Computed values

compound, space group, system, theory, remark, result, experimental value
scheelite-type lutetium arsenate, -, "temperature: 300, grain: 20", PBEsol, -, "κL in the highest-conductivity direction (BTE, PBEsol, 300 K) 9.57 W/m-K; average κL at room temperature without isotope scattering (PBEsol, phonon BTE) 8.53 W/m-K; PBEsol-BTE ratio of four-phonon to total scattering for heat-transporting modes at room temperature 2.8 %; phonon mean free path at 50% cumulative lattice thermal conductivity at room temperature (BTE, PBEsol) 43.4 nm; lattice thermal conductivity along the a axis at room temperature from the Boltzmann transport equation with the PBEsol functional 9.57 W/m-K; b-axis lattice thermal conductivity κ_lat at room temperature (PBEsol, phonon BTE) 9.57 W/m-K", -
Cs2TeO4, Pnma, -, r²SCANh, without LO-TO splitting, highest optical phonon frequency at Γ 830 cm⁻¹, -
CaGaN, P4/nmm, -, r2SCAN, -, "line resistivity at 8 nm linewidth and 300 K (square cross-section, r2SCAN with any spin-orbit coupling correction) 21.1 μΩ·cm; electron transport relaxation time τtr at room temperature (Drude model, r2SCAN, incl. any SOC correction) 19.5 fs; ρph(77 K) from Ziman's formula (r2SCAN, with any SOC correction) 2.31 μΩ·cm; ħω_p (r2SCAN, incl. any SOC correction) 4.22 eV; phonon-limited (1/ρ)(dρ/dT) at room temperature 0.377 % per K; resistivity anisotropy ρ_max/ρ_min (r2SCAN, with any spin-orbit correction) 8.90", -
ZnNi9O10, P-1, -, r²SCAN+U, without scattering by spins, "BTE-calculated LTC along the a axis at room temperature using r2SCAN+U 21.13 W/m-K; lattice contribution to the thermal conductivity along b at room temperature (Peierls–Boltzmann equation, r2SCAN with a Hubbard U correction) 22.29 W/m-K; lattice thermal conductivity along the c axis at room temperature (BTE, r2SCAN+U) 20.02 W/m-K; phonon thermal conductivity κph in the direction where it is highest, from the Boltzmann equation with r2SCAN+U at room temperature 22.33 W/m-K; average κL at room temperature without isotope scattering (r2SCAN+U, phonon BTE) 21.59 W/m-K", -
DyVO4, I41/amd, -, r²SCAN+rVV10, -, theoretical density 5.85 g/cm3; decomposition energy (negative if stable) -193 meV atom⁻¹, -
Y2NiIn2Sn4, Cmmm, -, r2SCAN, -, cell volume per atom 24.1 Å^3/atom, -
CaInO(BO3), Pnma, -, r2SCAN, -, heat of formation -2.64 eV/atom, -
Sr3Ga2P4, C2/c, -, r²SCAN+rVV10, -, "κL along a at room temperature (BTE, r2SCAN) 2.70 W/m-K; component of the lattice thermal conductivity tensor along b at room temperature (DFT-r2SCAN, BTE) 2.74 W/m-K; r2SCAN BTE lattice thermal conductivity along c at room temperature 2.43 W/m-K; r2SCAN BTE mean free path Λ50 at 50% thermal conductivity accumulation at room temperature 47.0 nm; κL (avg., isotopically pure, 300 K, r2SCAN-BTE) 2.63 W/m-K; proportion of heat-carrying phonon scattering due to four-phonon interactions in an r2SCAN BTE calculation at room temperature 9.4 %", -
SrIrIn5, P4/mmm, (113)-oriented surface, r2SCAN, -, surface energy γ 0.78 J/m^2, -
Ca3Al2P4, C2/c, -, Boltzmann equation in r²SCAN, -, "fractional contribution of intermode tunnelling to κph at room temperature from the phonon Boltzmann equation in r2SCAN 13.00 %; lattice thermal conductivity anisotropy ratio κ_max/κ_min at room temperature (BTE, r2SCAN) 1.33; lattice contribution to the thermal conductivity along the least conducting axis at room temperature, calculated by solving the BTE with the r²SCAN functional 2.20 W/m-K; average frequency-normalised phonon linewidth at room temperature (Boltzmann transport, r2SCAN) 2.00 %; average lattice thermal conductivity at room temperature from the Boltzmann transport equation with r2SCAN 2.64 W/m-K; average lattice thermal conductivity at room temperature for a grain size of 20 nm (r2SCAN) 1.4 W/m-K", -
Lu2TeO6 (lutetium tellurate), P42/mnm, -, r2SCAN, -, theoretical density 8.12 g/cm3; decomposition energy (negative if stable) 46 meV atom⁻¹; cohesive energy per atom 5.81 eV/atom, -
K2CuNbS4, Fddd, -, "AMSET without the carriers' screening of phonons (r²SCAN's bands fitted to HSE06's, with spin-orbit coupling)", -, "relative contribution of polar optical phonons to hole scattering in the pure crystal at 600 K 97 %; best-to-worst-axis S²σ ratio at 600 K from AMSET, at the hole concentration that maximises the best-axis S²σ 76.4; (S²σ)_max for hole doping along the highest-PF axis (AMSET, T = 600 K) 12.3 μW/(cm K²); hole conductivity σp from AMSET (10¹⁹ holes/cm³, 600 K) 1 S/cm; AMSET carrier mobility at a p-type doping level of 10¹⁹ cm⁻³ and T = 600 K 1 cm2/V·s", -
Rh2Cu, P-3m1, -, r2SCAN, -, net spin moment 0.00 μ_B/atom, -
Tb4RhIn, F-43m, -, r2SCAN, -, cell volume per atom 26.5 Å^3/atom, -
ordered In0.75Al0.25As, P-43m, -, r2SCAN, -, "r2SCAN-BTE phonon thermal conductivity at room temperature, maximised over all directions 17.45 W/m-K", -
Cu2VO3(AsO4), Cc, -, r²SCAN+U, -, theoretical EP at the smallest direct gap 0.01 eV; theoretical absorption onset relative to the band gap 0.19 eV; birefringence at 589 nm 0.337; index of refraction at 589 nm 2.28, -
Pr2BiO2, I4/mmm, -, r2SCAN, -, K0 67 GPa, -
RbAs, P212121, -, HSE06, -, "theoretical smallest direct band-gap energy Eg,dir 1.29 eV", -
NaLiTe, Pnma, "wavelength: 230, thickness: 2000, diameter: 80, bias: 5, gap: HSE06, bands: semilocal", "HSE06, with r²SCAN's spin-orbit correction", -, theoretical bandgap of the photodiode absorber 3.24 eV, -
Ba5SnI5, C2/m, -, r2SCAN, -, "spin polarization of the current (negative for minority spin) 0.00 %; lowest plasma frequency ωp along any direction 1.62 eV; maximum directional plasma frequency ωp,max 2.09 eV; product of bulk resistivity and electron mean free path 62.8 10⁻¹⁶ Ω m²; resistivity × electron MFP, best axis 51.0 10⁻¹⁶ Ω m²; product of bulk resistivity and mean free path along the least favourable axis 75.9 10⁻¹⁶ Ω m²", -
chalcopyrite zinc silicon arsenide, I-42d, -, "strained cells' levels (r²SCAN, without spin-orbit coupling)", -, conduction-band deformation potential 2.7 eV, -
GeSeS, I212121, -, r²SCAN+rVV10, -, theoretical density 4.03 g/cm3; decomposition energy (negative if stable) 4 meV atom⁻¹; cohesive energy per atom 3.63 eV/atom, GeSeS (β): density = 3.6 g/cm³ (phase obtained by shock compression)
GaGeO3, P-31m, gap: HSE06, "r²SCAN with the gap of HSE06, with independent particles", -, largest principal refractive index in the long-wavelength limit 1.90; oscillator energy in the single-oscillator model of refractive index dispersion 8.3 eV, -
AgInSnS4, Imma, -, perturbation theory (r²SCAN), -, optical dielectric constant (AMSET input) 7.5, -